Simulation summary

At the PET-MAD-S 1.6 (machine-learned potential) level, SnTi3 in Pmmn (+1% uniaxial strain along [001]) shows a cell volume per atom of 18 Å³/atom.
At the r²SCAN level, PuK2Cl6 in C2/m (remark: without LO-TO splitting) shows a highest-frequency Γ mode without LO–TO splitting of 298 cm-1.
At the LAK level, Al4Ru5W in P4/mmm (at 5 GPa) shows a N(E) within ~0.2 eV of E_F of 0.662 states/eV per atom.
According to r²SCAN, Ni2Co4Fe in R3m (-1.5% biaxial strain in the (0001) plane) has a N(E) within ~0.2 eV of E_F of 0.810 states/eV per atom, a near-E_F spin polarization of -68.84 % and a highest spin magnetic moment among all atomic sites of 2.653 μ_B.
According to GGA-PBEsol, KNa4I5 in R-3m has a CBM effective mass of 0.27 m_0.
At the HSE level, Hg3PbSTe3 in Pmm2 shows a theoretical E_g^dir of 1.406 eV.
At the r²SCAN level, orthorhombic ZnSiN2 in Pna21 shows a cell volume per atom of 10 Å³/atom.
At the MS2 level, KLi2ICl2 in I-42m (remark: doubtful: it includes the strain energy of another functional's geometry) shows an E_f of -1.8 eV per atom.
At the AM05 level, Pd2V2GeSi in Pmc21 (on the lattice of Ta2Pd2GeSi) shows a N(E) within ~0.4 eV of E_F of 0.989 states/eV per atom, a near-E_F spin polarization of 34.95 % and a highest spin magnetic moment among all atomic sites of 0.905 μ_B.
At the r²SCAN level, Ba2TiOS3 in Immm shows an E_f of -2.4 eV per atom.
According to rVV10, C2H14F4O5SeZr in P-1 has a K_0 of 23 GPa.
At the r2SCAN-L level, CsCl-type AlTi shows a cell volume per atom of 16 Å³/atom.